We ran DFT (r2SCAN) on epsilon-titanium monoxide and found that its calculated Eg is 0.00 eV.
We ran DFT (r2SCAN) on TaScC [P-3m1] and found that its mean atomic volume is 15.4 A^3/atom.